{"formula": "complexation reaction [TiF5(H2O)]²⁻ + F⁻ = [TiF6]³⁻ + H2O in water", "xc": "LC-ωPBE-D3(BJ)/SMD//B3LYP-D4 with no outer waters", "remark": "the same calculation in ωB97M-V/SMD missed its lab check; the method's mean absolute error on like measurements is 8.8 log units", "lg K for complex formation at 25 °C": 5.7}
{"formula": "aqueous-phase ligand exchange between [NbCl5(H2O)] and Cl⁻ yielding [NbCl6]⁻ + H2O", "xc": "DLPNO-CCSD(T)/CBS//B3LYP-D4 plus ωB97M-V/SMD solvation with no outer waters", "remark": "the same calculation in ωB97M-V/SMD missed its lab check; the method's mean absolute error on like measurements is 9.5 log units", "lg K for complex formation at 25 °C": 11.8}
{"formula": "the aqueous equilibrium [Mo(H2O)6]³⁺ + NO3⁻ ⇌ [Mo(NO3)(H2O)5]²⁺ + H2O", "case": "ligand, in any protonation state: nitrate", "xc": "ωB97M-V/SMD//B3LYP-D4 with 12 explicit outer waters", "remark": "this method missed its lab check; the method's mean absolute error on like measurements is 1.8 log units", "lg K for complex formation at 25 °C": 1.6, "ΔG°_rxn(25 °C) [kJ/mol]": -9.1}
{"formula": "aqueous-phase reaction [Cd(H2O)7]²⁺ + C3H4N2 → [Cd(C3H4N2)(H2O)5]²⁺ + 2 H2O", "case": "ligand, in any protonation state: imidazole", "xc": "ωB97M-V/SMD//B3LYP-D4 with 12 explicit outer waters", "remark": "this method missed its lab check; the method's mean absolute error on like measurements is 1.8 log units", "lg K for complex formation at 25 °C": 4.4, "ΔG°_rxn(25 °C) [kJ/mol]": -25.0}
{"formula": "the aqueous equilibrium [SbCl3(H2O)] + Cl⁻ ⇌ [SbCl4(H2O)]⁻", "xc": "ωB97M-V/SMD//B3LYP-D4 with no outer waters", "remark": "this method missed its lab check; the method's mean absolute error on like measurements is 8.1 log units", "lg K for complex formation at 25 °C": 3.9, "ΔG°_rxn(25 °C) [kJ/mol]": -22.4}
{"formula": "reaction [Ru(H2O)6]³⁺ + C2H4NO2⁻ ⇌ [Ru(C2H4NO2)(H2O)4]²⁺ + 2 H2O in aqueous solution", "case": "ligand, in any protonation state: glycinate", "xc": "PBE0-D3(BJ)/SMD//B3LYP-D4 with 12 explicit outer waters", "remark": "the same calculation in ωB97M-V/SMD missed its lab check; the method's mean absolute error on like measurements is 2.2 log units", "lg K for complex formation at 25 °C": 14.0}
{"formula": "ligand exchange reaction [Co(NH3)3(H2O)3]²⁺ + NH3 → [Co(NH3)4(H2O)2]²⁺ + H2O in water", "xc": "LC-ωPBE-D3(BJ)/SMD//B3LYP-D4 with no outer waters", "remark": "the same calculation in ωB97M-V/SMD missed its lab check; the method's mean absolute error on like measurements is 8.8 log units", "lg K for complex formation at 25 °C": 5.0}
{"formula": "reaction of [Ga(C2H7NO)(H2O)4]³⁺ with C2H7NO in water to yield [Ga(C2H7NO)(C2H8NO)(OH)(H2O)2]³⁺ and H2O", "case": "ligand, in any protonation state: ethanolamine", "xc": "ωB97M-V/SMD//B3LYP-D4 with no outer waters", "remark": "this method missed its lab check; the method's mean absolute error on like measurements is 8.1 log units", "lg K for complex formation at 25 °C": 9.2, "ΔG°_rxn(25 °C) [kJ/mol]": -52.7}
{"formula": "reaction of [Au(H2O)4]³⁺ with C6H5N3 in water to yield [Au(C6H5N3)(H2O)3]³⁺ and H2O", "case": "ligand, in any protonation state: benzotriazole", "xc": "LC-ωPBE-D3(BJ)/SMD//B3LYP-D4 with no outer waters", "remark": "the same calculation in ωB97M-V/SMD missed its lab check; the method's mean absolute error on like measurements is 8.8 log units", "lg K for complex formation at 25 °C": 14.1}
{"formula": "aqueous equilibrium [FeCl3(H2O)3]⁻ + Cl⁻ ⇌ [FeCl4]²⁻ + 3 H2O", "xc": "PBE0-D3(BJ)/SMD//B3LYP-D4 with 12 explicit outer waters", "remark": "the same calculation in ωB97M-V/SMD missed its lab check; the method's mean absolute error on like measurements is 2.2 log units", "lg K for complex formation at 25 °C": -2.8}
{"formula": "[Hg(H2O)6]²⁺ + CH2N5⁻ = [Hg(CH3N5)(OH)(H2O)2]⁺ + 3 H2O (aqueous)", "case": "ligand, in any protonation state: 5-aminotetrazolate", "xc": "ωB97M-V/SMD//B3LYP-D4 with 12 explicit outer waters", "remark": "this method missed its lab check; the method's mean absolute error on like measurements is 1.8 log units", "lg K for complex formation at 25 °C": 6.3, "ΔG°_rxn(25 °C) [kJ/mol]": -35.9}
{"formula": "reaction [MnCl2(H2O)4] + Cl⁻ ⇌ [MnCl3(H2O)2]⁻ + 2 H2O in aqueous solution", "xc": "PBE0-D3(BJ)/SMD//B3LYP-D4 with 12 explicit outer waters", "remark": "the same calculation in ωB97M-V/SMD missed its lab check; the method's mean absolute error on like measurements is 2.2 log units", "lg K for complex formation at 25 °C": -2.8}
{"formula": "[Ni(H2O)6]²⁺ + C6H5O3⁻ = [Ni(C6H5O3)(H2O)4]⁺ + 2 H2O (aqueous)", "case": "ligand, in any protonation state: maltolate", "xc": "r2SCAN-D4/SMD//B3LYP-D4 with 12 explicit outer waters", "remark": "the same calculation in ωB97M-V/SMD missed its lab check; the method's mean absolute error on like measurements is 1.9 log units", "lg K for complex formation at 25 °C": 9.9}
{"formula": "the aqueous equilibrium [Cu(H2O)6]²⁺ + F⁻ ⇌ [CuF(H2O)5]⁺ + H2O", "xc": "ωB97M-V/C-PCM//B3LYP-D4 with no outer waters", "remark": "the same calculation in ωB97M-V/SMD missed its lab check", "lg K for complex formation at 25 °C": 18.5}
{"formula": "ligand exchange reaction [Co(NH3)(H2O)5]²⁺ + NH3 → [Co(NH3)2(H2O)4]²⁺ + H2O in water", "xc": "r2SCAN-D4/SMD//B3LYP-D4 with no outer waters", "remark": "the same calculation in ωB97M-V/SMD missed its lab check; the method's mean absolute error on like measurements is 8.8 log units", "lg K for complex formation at 25 °C": 4.1}
{"formula": "conversion of [Ru(H2O)6]²⁺ to dissolved [Ru(C3H2O4)(H2O)4] in water with uptake of one C3H2O4²⁻ and loss of 2 H2O", "case": "ligand, in any protonation state: malonate", "xc": "DLPNO-CCSD(T)/CBS//B3LYP-D4 plus ωB97M-V/SMD solvation with no outer waters", "remark": "the same calculation in ωB97M-V/SMD missed its lab check; the method's mean absolute error on like measurements is 9.5 log units", "lg K for complex formation at 25 °C": 17.3}
{"formula": "reaction of [Zn(H2O)6]²⁺ with CH2N5⁻ in water to give [Zn(CH2N5)(H2O)5]⁺ and H2O", "case": "ligand, in any protonation state: 5-aminotetrazolate", "xc": "DLPNO-CCSD(T)/CBS//B3LYP-D4 plus ωB97M-V/SMD solvation with no outer waters", "remark": "the same calculation in ωB97M-V/SMD missed its lab check; the method's mean absolute error on like measurements is 9.5 log units", "lg K for complex formation at 25 °C": 4.4}
{"formula": "complexation equilibrium [Cu(H2O)4]⁺ + CHO2⁻ ⇄ [Cu(CHO2)(H2O)2] + 2 H2O in water", "case": "ligand, in any protonation state: formate", "xc": "ωB97M-V/C-PCM//B3LYP-D4 with no outer waters", "remark": "the same calculation in ωB97M-V/SMD missed its lab check", "lg K for complex formation at 25 °C": 8.1}
{"formula": "the aqueous equilibrium [Ce(H2O)8]³⁺ + Br⁻ ⇌ [CeBr(H2O)8]²⁺", "xc": "r2SCAN-D4/SMD//B3LYP-D4 with 12 explicit outer waters", "remark": "the same calculation in ωB97M-V/SMD missed its lab check; the method's mean absolute error on like measurements is 1.9 log units; Ce's f orbital was held fixed, which can move it by several kJ/mol", "lg K for complex formation at 25 °C": -3.7}
{"formula": "reaction of [Co(H2O)6]³⁺ with C2H3N3 in water to yield [Co(C2H3N3)(H2O)5]³⁺ and H2O", "case": "ligand, in any protonation state: 1,2,4-triazole", "xc": "ωB97M-V/SMD//B3LYP-D4 with 12 explicit outer waters plus a DLPNO-CCSD(T) correction found without them", "remark": "the same calculation in ωB97M-V/SMD missed its lab check; the method's mean absolute error on like measurements is 2.3 log units", "lg K for complex formation at 25 °C": 7.3}
{"formula": "stepwise complex formation reaction [AlF(H2O)5]²⁺ + F⁻ ⇌ [AlF2(H2O)4]⁺ + H2O in aqueous medium", "xc": "LC-ωPBE-D3(BJ)/SMD//B3LYP-D4 with no outer waters", "remark": "the same calculation in ωB97M-V/SMD missed its lab check; the method's mean absolute error on like measurements is 8.8 log units", "lg K for complex formation at 25 °C": 22.7}
{"formula": "the aqueous equilibrium [Pt(H2O)4]²⁺ + NH2OH ⇌ [Pt(NH2OH)(H2O)3]²⁺ + H2O", "case": "ligand, in any protonation state: hydroxylamine", "xc": "PBE0-D3(BJ)/SMD//B3LYP-D4 with 12 explicit outer waters", "remark": "the same calculation in ωB97M-V/SMD missed its lab check; the method's mean absolute error on like measurements is 2.2 log units", "lg K for complex formation at 25 °C": 13.4}
{"formula": "ligand exchange reaction [Hg(H2O)6]²⁺ + NH2OH → [Hg(NH2OH)(H2O)5]²⁺ + H2O in water", "case": "ligand, in any protonation state: hydroxylamine", "xc": "DLPNO-CCSD(T)/CBS//B3LYP-D4 plus ωB97M-V/SMD solvation with no outer waters", "remark": "the same calculation in ωB97M-V/SMD missed its lab check; the method's mean absolute error on like measurements is 9.5 log units", "lg K for complex formation at 25 °C": 6.6}
{"formula": "the aqueous equilibrium [Cr(H2O)6]³⁺ + NO3⁻ ⇌ [Cr(NO3)(H2O)5]²⁺ + H2O", "case": "ligand, in any protonation state: nitrate", "xc": "PBE0-D3(BJ)/SMD//B3LYP-D4 with 12 explicit outer waters", "remark": "the same calculation in ωB97M-V/SMD missed its lab check; the method's mean absolute error on like measurements is 2.2 log units", "lg K for complex formation at 25 °C": -2.2}
{"formula": "complexation equilibrium [Ag(H2O)5]⁺ + C3H3N2⁻ ⇄ [Ag(C3H4N2)(OH)] + 4 H2O in water", "case": "ligand, in any protonation state: pyrazole", "xc": "ωB97M-V/SMD//B3LYP-D4 with no outer waters", "remark": "this method missed its lab check; the method's mean absolute error on like measurements is 8.1 log units; a structure keeps a stray imaginary mode", "lg K for complex formation at 25 °C": 14.0, "ΔG°_rxn(25 °C) [kJ/mol]": -80.0}
{"formula": "the aqueous equilibrium [Mn(NH3)3(H2O)3]²⁺ + NH3 ⇌ [Mn(NH3)4(H2O)2]²⁺ + H2O", "xc": "ωB97M-V/SMD//B3LYP-D4 with 12 explicit outer waters", "remark": "this method missed its lab check; the method's mean absolute error on like measurements is 1.8 log units", "lg K for complex formation at 25 °C": 2.0, "ΔG°_rxn(25 °C) [kJ/mol]": -11.6}
{"formula": "the aqueous equilibrium [CrCl3(H2O)3] + Cl⁻ ⇌ [CrCl4(H2O)2]⁻ + H2O", "xc": "LC-ωPBE-D3(BJ)/SMD//B3LYP-D4 with no outer waters", "remark": "the same calculation in ωB97M-V/SMD missed its lab check; the method's mean absolute error on like measurements is 8.8 log units", "lg K for complex formation at 25 °C": 3.6}
{"formula": "[Ni(H2O)6]²⁺ + C5HF6O2⁻ = [Ni(C5HF6O2)(H2O)4]⁺ + 2 H2O (aqueous)", "case": "ligand, in any protonation state: hexafluoroacetylacetonate", "xc": "r2SCAN-D4/SMD//B3LYP-D4 with 12 explicit outer waters", "remark": "the same calculation in ωB97M-V/SMD missed its lab check; the method's mean absolute error on like measurements is 1.9 log units", "lg K for complex formation at 25 °C": 9.2}
{"formula": "conversion of [Ca(H2O)9]²⁺ to dissolved [Ca(SO4)(H2O)5] in water with uptake of one SO4²⁻ and loss of 4 H2O", "case": "ligand, in any protonation state: sulfate", "xc": "PBE0-D3(BJ)/SMD//B3LYP-D4 with no outer waters", "remark": "the same calculation in ωB97M-V/SMD missed its lab check; the method's mean absolute error on like measurements is 8.8 log units", "lg K for complex formation at 25 °C": 13.3}
{"formula": "complexation reaction [CoCl5(H2O)]²⁻ + Cl⁻ = [CoCl6]³⁻ + H2O in water", "xc": "ωB97M-V/SMD//B3LYP-D4 with no outer waters", "remark": "this method missed its lab check; the method's mean absolute error on like measurements is 8.1 log units; a closed shell was kept, though an open one is lower; a species may have a lower form", "lg K for complex formation at 25 °C": -6.0, "ΔG°_rxn(25 °C) [kJ/mol]": 34.4}
{"formula": "formation of [Cu(C2H2O2S)(H2O)2]⁻ from [Cu(H2O)4]⁺ and C2H2O2S²⁻ in aqueous solution with release of 2 H2O", "case": "ligand, in any protonation state: thioglycolate", "xc": "PBE0-D3(BJ)/SMD//B3LYP-D4 with no outer waters", "remark": "the same calculation in ωB97M-V/SMD missed its lab check; the method's mean absolute error on like measurements is 8.8 log units", "lg K for complex formation at 25 °C": 23.7}
{"formula": "the aqueous equilibrium [Au(H2O)4]³⁺ + Cl⁻ ⇌ [AuCl(H2O)3]²⁺ + H2O", "xc": "r2SCAN-D4/SMD//B3LYP-D4 with 12 explicit outer waters", "remark": "the same calculation in ωB97M-V/SMD missed its lab check; the method's mean absolute error on like measurements is 1.9 log units", "lg K for complex formation at 25 °C": 7.6}